DFT results

* 4H-carborundum, nearest-neighbor Be_Si–Ti_Si pair, 4H polytype, charge 0, spin 1, on the hexagonal site of Si and the quasi-cubic site of Si, about Cs symmetry, nucleus: Be with 4 C at 1.79 to 2.05 Å, part of the defect, 2.04 Å from the atom with the most spin: DD-PBE0 on HSE06 geometries ⁹Be isotropic hyperfine interaction constant a 3.89 MHz, ⁹Be dipolar HFC constant A_dip (A∥ = A_iso + 2A_dip) 0.68 MHz, ⁹Be quadrupole coupling constant -1.24 MHz, spin-up minus spin-down electron count in the atom's Voronoi cell 0.109 electrons
* wurtzite AlN in P63mc, Be on Al's site next to Be on Al's site, charge -1, spin 1/2, about Cs symmetry, nucleus: Be with 4 N at 1.77 to 1.84 Å, part of the defect, 1.77 Å from the atom with the most spin: HSE06 ⁹Be isotropic hyperfine interaction constant a 4.28 MHz, ⁹Be dipolar HFC constant A_dip (A∥ = A_iso + 2A_dip) -1.04 MHz, ⁹Be quadrupole coupling constant 0.24 MHz, spin-up minus spin-down electron count in the atom's Voronoi cell -0.007 electrons, PAW-sphere s spin population of the atom -0.003 electrons, site-projected net spin of p character (PAW sphere) -0.007 electrons
* beta-gallia in C2/m, nearest-neighbor Be_Ga–Va_Ga pair, charge -1, spin 1/2, on the Ga site with 4 O at a mean 1.84 Å and the Ga site with 6 O at a mean 2.00 Å, about C1 symmetry, nucleus: Be with 3 O at 1.54 to 1.61 Å, part of the defect, 4.51 Å from the atom with the most spin: HSE06 (remark: this charge is never the stable one; the ground state is unsure) ⁹Be isotropic hyperfine interaction constant a 0.02 MHz, ⁹Be dipolar HFC constant A_dip (A∥ = A_iso + 2A_dip) -0.19 MHz, ⁹Be quadrupole coupling constant 2.04 MHz, η_EFG 0.32, spin-up minus spin-down electron count in the atom's Voronoi cell 0.000 electrons
* diamond (carbon), nearest-neighbor As_C–Be_C pair, charge 0, spin 1/2, about C3v symmetry, nucleus: Be with 3 C at 1.62 Å and 1 As at 1.89 Å, part of the defect, 1.89 Å from the atom with the most spin: PBEsol on HSE06 geometries ⁹Be isotropic hyperfine interaction constant a -53.0 MHz, ⁹Be dipolar HFC constant A_dip (A∥ = A_iso + 2A_dip) -1.36 MHz, ⁹Be quadrupole coupling constant 2.08 MHz, spin-up minus spin-down electron count in the atom's Voronoi cell 0.125 electrons